Calculated properties

| crystal | symmetry | case | method | remark | surface energy γ [J/m^2] |
|---|---|---|---|---|---|
| CrAu4 | I4/m | (110) surface, 13.9 Å film | DFT (PBE) | - | 0.99 |
| orthorhombic CoNiGe2 | Pmn2_1, no. 31 | (100) surface plane, 6.8 Å film | BLYP | doubtful: it includes the strain energy of another functional's geometry | 1.06 |